Simulation summary

We ran ωB97M(2)//PBE0-D3(BJ) on the gas-phase reaction Ge(tBu)4 → GeH(tBu)3 + Me2C=CH2 (remark: not checked against measurements) and found that its reaction enthalpy ΔHr at T = 298 K is 60.1 kJ mol⁻¹.
We ran r2SCAN-D4//PBE0-D3(BJ) on the gas-phase reaction TiCp(NMe2)3 + H2O → TiCp(NMe2)2(OH) + HNMe2 (remark: not checked against measurements) and found that its reaction enthalpy ΔHr at T = 298 K is -56.3 kJ mol⁻¹.
We ran CCSD(T)//PBE0-D3(BJ) on the gas-phase reaction Si(nPr)(OMe)3 → SiH(OMe)3 + propene (remark: not checked against measurements) and found that its reaction enthalpy ΔHr at T = 298 K is 121.9 kJ mol⁻¹.
When the gas-phase reaction H2O + SiH(OSiH3)3 → H2 + Si(OH)(OSiH3)3 (second reactant: a molecular model of a hydride; surface modeled: silica) is calculated with r2SCAN-D4//ωB97X-D3(BJ) (remark: not checked against measurements), the enthalpy change of the reaction at 298 K is -114.0 kJ mol⁻¹.